DFT results

PBE run on ordered Hf0.75Zr0.25O2 (space group P-4m2, tetragonal) (remark: doubtful) finished: first-shell Hf bond distance (max.) = 2.065 Å